DFT results

Within DFT (PBEsol), Cu on Ga's site in wurtzite GaN [P63mc] (neutral, 2 unpaired electrons) (remark: its small supercell probably lowers the symmetry; rough, as its electronic state depends on the k-points; sensitive to a small gap between the defect's levels) is found to have an on-site force constant of Cu (softest direction) of 7.5 eV/Å², an on-site force constant of Cu (intermediate direction) of 9.4 eV/Å² and an on-site force constant of Cu (stiffest direction) of 12.5 eV/Å².